1. SiH3(NiPr2)(ads) on bare monoclinic-phase ZrO2(-111), molecularly adsorbed at 0.75 per nm²: r2SCAN+rVV10 minimum H-Zr distance between adsorbate H and surface Zr 2.07 Å, minimum Si-O distance between adsorbate Si and surface O 1.71 Å, largest-magnitude change in Si-H bond length on adsorption (signed) 0.157 Å, largest-magnitude change in Si-N bond length on adsorption (signed) 0.045 Å, largest-magnitude change in C-N bond length on adsorption (signed) 0.033 Å